Simulation summary

The (001) surface plane of α-Gd₂S₃ (15.1 Å film) was studied in HSE06 hybrid DFT (remark: doubtful: it includes the strain energy of another functional's geometry), where its specific surface energy equals 1.13 J/m².

Within PBEsol+DMFT, a neutral Cu interstitial in Sr5Cu2O8 [I4/mmm] (45-atom cell) is found to have a largest persistent d-electron local moment in the paramagnet of 0.411 Bohr magnetons and a largest instantaneous d-electron local moment of 0.899 Bohr magnetons.

A (112̄0) slab of Rb₂YScS₄ (about 8 Å thick) was studied in HSE12, where its ionization potential equals 5.25 eV.

Within rVV10, HgPtCl₆ [No. 12] is found to have a hole conductivity effective mass (directional harmonic mean) of 1.902 m_0, a polycrystalline shear modulus in the Voigt-Reuss-Hill approximation of 8.48 GPa, an aggregate Young's modulus Y (VRH) of 22.89 GPa and a Poisson's ratio (Voigt–Reuss–Hill average) of 0.350.